| Compound | Symmetry | System | Theory | Remark | Result |
|---|---|---|---|---|---|
| hydroxylated monoclinic HfO2(-111), with 2.3 terminal OH and 2.3 bridging OH per nm² | - | band of the O-H stretch of OH bonded to Hf (one mode per cell) at the reacting site before the step O-H* + SiH3(NSi2H6) → O-SiH3* + disilazane, 1.3 nm² cell | r2SCAN+rVV10 | not checked against measurements | absolute IR intensity A per cell (E-field perpendicular to the surface) 13 km/mol |
| insertion reaction HfF4 + SiF2 → Hf(SiF3)F3 in the gas phase | - | - | transition-state theory with Eckart tunneling on CCSD(T)//ωB97X-D3(BJ) | the same calculation in ωB97M-V missed its lab check on rates; a lower saddle may exist; part of the path wasn't followed, so the barrier may be higher; a far lower saddle may exist; overstated, as the saddle lies below the reactants; may be far slower at low pressure; another path may be far faster; its basis overbinds saddles with such heavy atoms, so the barrier is probably too low | base-10 logarithm of the limiting high-pressure rate constant k∞ in cm³ molecule⁻¹ s⁻¹ at 100 °C -13.4; base-10 logarithm of the limiting high-pressure rate constant k∞ in cm³ molecule⁻¹ s⁻¹ at 200 °C -13.4; base-10 logarithm of the limiting high-pressure rate constant k∞ in cm³ molecule⁻¹ s⁻¹ at 300 °C -13.4; base-10 logarithm of the limiting high-pressure rate constant k∞ in cm³ molecule⁻¹ s⁻¹ at 400 °C -13.4 |
| the aqueous conversion of [Hf(C2O4)(OH)(H2O)4]⁺ (pentagonal bipyramidal, singlet, ligand bound by 2 carboxyl O) to [Hf(C2O4)(OH)(H2O)5]⁺ (dodecahedral, singlet, ligand bound by 2 carboxyl O) | - | balanced by liquid water; ligand, in any protonation state: oxalate | LC-ωPBE-D3(BJ)/SMD//B3LYP-D4 with no outer waters | not checked against measurements | ΔG° at 25 °C 19.1 kJ mol⁻¹ |
| gaseous Fe(C6H6)(C4H6) | - | name: (benzene)(butadiene)iron | binary-encounter-Bethe (BEB) theory on G0W0 levels//ωB97X-D3(BJ) | not checked against measurements | σ_max (total electron-impact ionization) 30.5 Å²; E(σ_max) for electron-impact ionization 76 eV |
| pristine (111) facet of Pt | - | ordered monolayer of the carboxylic acid C7H5F9O2 (R-COOH → RCOO* + ½ H2, R = 1H,1H,2H,2H-perfluorohexyl), 3 molecules per nm², 1 per cell | BEEF-vdW on rev-vdW-DF2 geometries | this kind of calculation missed its lab check; such changes were mostly too negative | work function difference (coated minus uncoated) 0.08 eV |
| monoclinic Ga2O3 | - | Ti–Ge defect pair (Ti(Ga)–Ge(Ga)), charge +1, spin 1/2, on the Ga site with 4 O at a mean 1.84 Å and the Ga site with 6 O at a mean 2.00 Å, about C1 symmetry, nucleus: Ga with 4 O at 1.83 to 1.87 Å, 3.45 Å from the atom with the most spin | r2SCAN on HSE06 geometries | - | ⁶⁹Ga quadrupole coupling constant 15.5 MHz; spin density integrated over the atom's Voronoi cell 0.001 electrons |
| H-terminated Ge(111) (one H per surface Ge atom) | - | etch step (*Ge)SiBr3 + HCl(g) → *GeH + SiBr3Cl(g) (HCl breaking the last Si-Ge back bond), 1.25 nm² cell | r2SCAN+rVV10 | its k-points omit Γ, so the gap may be too wide | energy of the highest occupied state of the initial slab, referenced to vacuum -4.95 eV; vacuum-referenced lowest unoccupied eigenvalue of the slab prior to the step -3.46 eV; vacuum-aligned highest occupied level of the product slab, free of gaseous products -4.69 eV |
| the aqueous cleavage of the Si-O bond of SiF3-OPO(OH)2 (a cluster model of phosphosilicate glass) by H3PO4 | - | 3 further explicit waters, etchant at 1 mol/L, associative path | PBE0-D3(BJ)/SMD//B3LYP-D4 | this method missed its lab check; the change with temperature is unreliable | log10 of the reaction rate per bond in 1/s from the Eyring equation at 80 °C with 1 M etchant 7.5; log10 of the reaction rate per bond in 1/s from the Eyring equation at 160 °C with 1 M etchant 8.5 |
| cubic CaO | Fm-3m, cubic | in shear on (001) along [110], other stresses relaxed | HSE06 on r2SCAN geometries | the same calculation in r2SCAN missed its lab check | estimated ideal shear strength (ISS) at the peak strain from r2SCAN 13.8 GPa |
| zinc-blende GaP | F-43m | Sn on P's site, charge 0, spin 1/2, about C1 symmetry, nucleus: P with 4 Ga at 2.35 to 2.37 Å, 3.84 Å from the atom with the most spin | PBEsol on HSE06 geometries | - | spin density integrated over the atom's Voronoi cell 0.042 electrons |
| tetragonal Al3Ru2 | I4/mmm, tetragonal | Bi diffusing by the vacancy mechanism, on Al's site, paired with a vacancy of Al | RPBE on r2SCAN geometries | not checked against measurements; an upper bound; activation energies built on it missed their lab check | migration barrier within the (001) plane 1.69 eV; upper-bound activation energy for migration in three dimensions 3.68 eV; energy of the highest solute–vacancy exchange transition state above the lowest-energy solute–vacancy pair 0.87 eV |
| amorphous In-Ga-Zn-O (In:Ga:Zn = 2:3:1) | - | O atom (bonded to 4 In; 2.94 Å from the defect) at an O vacancy (charge 0; the missing O was bonded to 3 In; nearest metals In at 1.8 Å, In at 2.0 Å, In at 2.5 Å, Zn at 3.4 Å and Ga at 3.5 Å) | r²SCAN | such values missed their lab check; a learned potential made the glass | C_Q(¹⁷O) 3.93 MHz; electric-field-gradient (EFG) asymmetry η 0.31 |
| PtSSe (Se-Pt-S from the bottom) on HfS2 bilayer in AbC BcA stacking | - | sites lettered from the bottom, anions in capitals, strained to a common lattice | LDA | not checked against measurements | computed electronic band gap 0.5 eV |
| Cl-precovered Rh(211) (5.6 Cl per nm²) with adsorbed CH3 | - | 1.07 nm² cell | RPBE//rev-vdW-DF2 | the same calculation in rev-vdW-DF2 missed its lab check on clean surfaces | adsorption energy (negative values indicate binding) -1.20 eV; ΔE_ads relative to the clean surface (positive = weaker adsorption) 0.68 eV |
| 2H-AlN | - | Zn–Ca defect pair (Zn(Al)–Ca(Al)), charge -1, spin 1/2, about Cs symmetry, nucleus: N with 3 Al at 1.84 to 1.86 Å and 1 Zn at 1.99 Å, 3.08 Å from the atom with the most spin, mean of 2 alike | DD-PBE0 on HSE06 geometries | - | a_iso(¹⁴N) 1.66 MHz; nitrogen-14 anisotropic hyperfine parameter (A∥ − a)/2 1.56 MHz; quadrupolar coupling constant CQ for nitrogen-14 0.59 MHz; spin density integrated over the atom's Voronoi cell 0.026 electrons |
| gaseous ZnMe2(NMe3) | - | name: dimethyl(trimethylamine)zinc | G0W0@ωB97X-D3(BJ)//ωB97X-D3(BJ) | not checked against measurements | binding energy of the occupied level numbered 8 from the HOMO, degenerate sets counted once 13.6 eV; binding energy of the occupied level numbered 9 from the HOMO, degenerate sets counted once 13.9 eV; binding energy of the occupied level numbered 10 from the HOMO, degenerate sets counted once 14.6 eV; binding energy of the occupied level numbered 11 from the HOMO, degenerate sets counted once 15.4 eV; binding energy of the occupied level numbered 12 from the HOMO, degenerate sets counted once 16.6 eV; binding energy of the occupied level numbered 13 from the HOMO, degenerate sets counted once 17.0 eV |
| gas-phase dissociation V(SiMe3)Cl3⁺ (rearranged) → V(SiMe3)Cl2⁺ (rearranged) + Cl | - | - | ωB97M-V//ωB97X-D3(BJ) | not checked against measurements | reaction energy for dissociation at 0 K 3.28 eV |
| reaction iPr-dad* → CH3CH(CH3)NCHCHNC(CH3)CH3* + H* on Ni(111) | - | iPr-dad: 1,4-diisopropyl-1,4-diazabutadiene | rev-vdW-DF2 | - | transition-state C–H bond length for the bond being broken 1.54 angstrom; transition-state imaginary-mode wavenumber with immobile slab atoms, sign dropped 947 cm⁻¹; q_Bader(ads) at the TS -0.71 e; ΔZPE‡ (forward) -0.19 eV |
| amorphous Ga-Zn mixed oxide with a molar Ga-to-Zn ratio of 1:5 | - | O atom (neighbours Zn at 1.77 Å (which has 2 O), Zn at 1.91 Å (4 O), Zn at 1.92 Å (4 O); 3.07 Å from the defect) at an O vacancy (charge +2; the missing O was bonded to 1 Ga and 2 Zn; nearest metals Ga at 1.8 Å, Zn at 2.1 Å, Zn at 2.5 Å, Zn at 3.2 Å and Zn at 3.6 Å) | LAK ΔSCF on r2SCAN geometries | not checked against measurements; a learned potential made the glass; without the cell's charged background, about 0.2 eV higher per unit of positive charge | oxygen 1s core-level binding energy minus its mean value in the film without defects -0.20 eV |
| Ir(111) slab with a p(2×2) array of O adatoms in threefold fcc positions (¼ monolayer) | - | surface Ir atom (bonded to 9 Ir, and to 2 C of the adsorbate; 1.0 Å below the adsorbate-free surface's top heavy atom) beside intact adsorbed CpH, coverage 0.98 per nm² | RPBE ΔSCF on r2SCAN+rVV10 geometries | its lab check passed, but had no case like this; a bond of the surface opens | Ir 4f7/2 BE (vs. EF, one-point calibration to experiment) 60.50 eV; Ir 4f7/2 BE shift from the substrate signal -0.31 eV |
| a-SiO2 with 2.1 OSiMe3/nm² and 2.1 OH/nm² | - | etch step (*O)3Si(OSi(CH3)3) + HF(g) + H2O(g) → (*O)2SiF(OSi(CH3)3) + *OH + H2O(g) (HF breaking the Si-O back bond, with H2O as the proton's relay), at the Si that starts bonded to O at 1.59, O at 1.61, O at 1.65 and O at 1.65 Å, whose 1.61 Å bond breaks, 1.45 nm² cell | r2SCAN+rVV10 | one patch of a glass that a learned potential made; one site of one small amorphous model; the saddle covers only part of the step | ZPE(TS) − ZPE(adsorbed reactant) -0.04 eV; zero-point energy correction to the TS energy with respect to the isolated reactants 0.15 eV |
| amorphous In-Ga-Zn-O (In:Ga:Zn = 3:1:2) | - | O atom (of those within 4 Å) whose 1s level changes most at an O vacancy holding one H (charge -1; with two electrons trapped on metals) | LAK on r2SCAN geometries | such values missed their lab check; a learned potential made the glass; most sites may ionize in a larger cell; some sites aren't minima in HSE06; some sites include a lasting rearrangement of the glass; most sites are probably less stable than at charge +1 | mean magnitude of the ¹⁷O quadrupolar coupling constant C_Q over the 3 sites coordinated by 2 In and 1 Zn 4.52 MHz |
| sapphire (Al2O3) | - | Hg-on-Al substitution (Hg(Al)), charge +2, spin 1/2, about C1 symmetry, nucleus: Al with 6 O at 1.84 to 1.99 Å, 1.87 Å from the atom with the most spin | HSE | - | ²⁷Al nuclear quadrupole coupling constant (NQCC) -1.73 MHz; EFG asymmetry (Vxx − Vyy)/Vzz 0.89; spin density integrated over the atom's Voronoi cell -0.002 electrons; site-projected net spin of s character (PAW sphere) -0.001 electrons; local p-channel spin population (PAW-sphere projection) -0.001 electrons |
| YAG (Al5Y3O12) | Ia-3d, cubic | interstitial Cr (Cr(i)) | r²SCAN | this charge state isn't settled | Bader charge on Cr for defect charge state q = 0 0.93 e |
| gaseous AuBr3 | - | name: gold tribromide | CCSD(T)//ωB97X-D3(BJ) | - | EA_ad 4.38 eV |
| Ni interstitial in a-La2Hf2O7 | - | Fermi level at mid-gap | DD-PBE0 on r2SCAN geometries | not checked against measurements; a learned potential made the glass | energetically favored charge state 2 e |
| gas-phase dissociative ionization e⁻ + Co(MeCp)(chd) → Co(MeCp) + chd⁺ + 2 e⁻ | - | chd: 1,3-cyclohexadiene | ωB97M-V//ωB97X-D3(BJ) | not checked against measurements; the double hybrid and the other functionals disagree | reaction threshold energy from thermochemistry at 0 K 10.27 eV |
| pristine GaN(10-10) | - | C atom (bonded to 3 H and Al; one of 2 alike) of intact adsorbed AlMe2(OiPr), coverage 1.01 per nm² | r2SCAN ΔSCF on r2SCAN+rVV10 geometries | not checked against measurements; at best metastable, as a reacted form is lower | shift in C 1s binding energy from that of C bonded to 3 H and Al in dimethylaluminum isopropoxide (DMAI) vapor -1.81 eV; initial-state part of the C 1s shift (relative to C bonded to 3 H and Al in gaseous AlMe2(OiPr)) -0.51 eV; ΔEFS(C 1s) relative to C bonded to 3 H and Al in gaseous AlMe2(OiPr) -1.30 eV |
| amorphous Si3N4 with 4.3 F and 4.3 NH per nm² | - | band of the N-H stretch of NH bonded to two Si (2 modes per cell), 1.2 nm² cell | r2SCAN+rVV10 | such values missed their lab check in r2SCAN+rVV10; one small patch, and a learned potential made the glass | harmonic band position averaged over modes with intensities as weights 3576 cm⁻¹; band position with Morse anharmonic correction 3418 cm⁻¹; harmonic wavenumber with deuterium substituted for hydrogen 2618 cm⁻¹ |
| Nb | Im-3m | Pd migration by the vacancy mechanism, path: the lowest for long-range travel, on Nb's site, paired with a vacancy of Nb | RPBE | an unconfirmed saddle; the same calculation in PBEsol missed its lab check | lowest eigenvalue of the saddle-point elastic dipole tensor relative to the orientation-averaged ground state (positive for lattice expansion) -3.8 eV; ΔP2 (ΔP1 ≤ ΔP2 ≤ ΔP3), principal values of the saddle-point elastic dipole minus the orientation-averaged ground-state dipole, positive = expansive 4.0 eV; largest principal value of the saddle-point elastic dipole tensor relative to the orientationally averaged ground-state dipole tensor (positive for lattice expansion) 4.0 eV |
| cubic C | Fd-3m, cubic | Ge–Al defect pair (Ge(C)–Al(C)), in its lowest form at each charge | DD-r2SCAN | the pair may not be bound | relaxation volume in charge state 0 19.2 Å3; rate of change of formation energy with (001) in-plane biaxial tensile strain at charge 0 -1003 meV/%; dE_f/dε for uniaxial stress ∥ [110] (ε > 0 in tension, q = 0, min. over orientations) -613 meV/%; dE_f/dε for uniaxial stress ∥ [110] (ε > 0 in tension, q = 0, max. over orientations) -380 meV/% |
| additional Cl atom in a-Ta50Si20N30 | - | in one cell, at the highest saddle of the easiest endless path, with nearby atoms Si 2.26, Ta 2.39, Ta 2.45, Si 2.46, Ta 2.47, Ta 2.65 Å away, without zero-point energy | r²SCAN | not checked against measurements; a site's energy may be too low, if the glass itself settled; a most stable site has a host atom moved to another place, and a lower one may have been missed; a lower path may have been missed; for H in metallic glasses such barriers are mostly above the measured ones; a learned potential made the glass | activation energy for diffusion 4.81 eV |